Simulation summary

Within PET-OMAD-S (machine-learned potential), tetragonal Mg$_{6}$GaAl in P4/mmm is found to have an average volume per atom of 20.3 A^3/atom.

triclinic C$_{20}$H$_{13}$Br$_{2}$N in P$\bar{1}$ was studied in rVV10, where its average volume per atom equals 11.4 A^3/atom.

hexagonal PdS in P6$_{3}$/mmc ((0001) biaxial strain, ε = -2%) was studied in DFT-LDA, where its calculated bandgap energy equals 0.00 eV. In the lab, PdS (P42/m) shows a band gap of 1.6 eV (approximate, n-type).

Within vdW-DF2, tetragonal Fe$_{5}$CoRh$_{2}$ in I4/mmm is found to have a magnetic moment of 2.15 Bohr magnetons per atom.

trigonal Hf$_{2}$ZrSe$_{4}$Te$_{2}$ in P$\bar{3}$m1 ((0001) biaxial strain, ε = +1.5%) was studied in r2SCAN+D3(BJ), where its (0001) out-of-plane strain equals -0.805 %.

rhombohedral AgNi$_{2}$IO$_{6}$ in R3 ((0001) biaxial strain, ε = -2%) was studied in GAM (remark: not the ground state), where its magnetic moment equals 0.40 Bohr magnetons per atom.

Within DFT-LDA, tetragonal MgIrLi$_{2}$ in I4/mmm is found to have a formation energy of -0.09 eV per atom.

Within r²SCAN, monoclinic Au$_{2}$AgCo$_{2}$Zn$_{2}$ in C2/m is found to have a v$_{L}$ (polycrystal) of 3.910 km s⁻¹, a polycrystalline transverse sound velocity of 1.785 km s⁻¹ and a Θ$_{D}$ (elastic) of 245.3 K.

Within r²SCAN, tetragonal V$_{2}$Al in I4/mmm (using the Nb$_{2}$Al cell parameters) is found to have an average nearest-neighbor distance of 2.720 Å and an avg. NN distance at the V site (10 neighbors) of 2.851 Å.

V2TaIr9 in P4/mmm was studied in r²SCAN, where its C$_{33}$ equals 580.1 GPa, its C$_{44}$ equals 278.2 GPa, its Poisson's ratio (Hill) equals 0.229, its v$_{L}$ (polycrystal) equals 5.773 km s⁻¹, its polycrystalline transverse sound velocity equals 3.423 km s⁻¹ and its Θ$_{D}$ (elastic) equals 466.5 K.

zinc-blende BeSe in F-43m (-1% biaxial strain in the (111) plane) was studied in WC, where its average volume per atom equals 16.6 A^3/atom.

cubic Ba$_{4}$Fe in Pm$\bar{3}$m was studied in GGA-PBEsol, where its bulk modulus equals 8 GPa.

Within SevenNet-0 (machine-learned potential), ZrFeCo4 in F-43m is found to have a bulk modulus of 198 GPa.

cubic MoNi$_{7}$ in Fm$\bar{3}$m was studied in GGA-PBEsol (remark: doubtful: the average over energy may be far from the value at the Fermi level itself, and can even change the other way), where its mean density of states in a window of roughly ±0.2 eV centred on E$_{F}$ equals 1.294 states/eV per atom.

monoclinic PbLaFeSnO$_{6}$ in Pc was studied in vdW-DF-cx (remark: not the ground state; doubtful: it includes the strain energy of another functional's geometry), where its formation energy equals -2.13 eV per atom.

MgAl2O4 spinel in Fd-3m (+1.5% uniaxial strain along [111], other dimensions held) was studied in GGA-PBEsol (remark: doubtful: the k-mesh, or the interpolation on it, may be too coarse), where its lowest photon energy hν with α ≥ 10 μm⁻¹ equals 5.672 eV.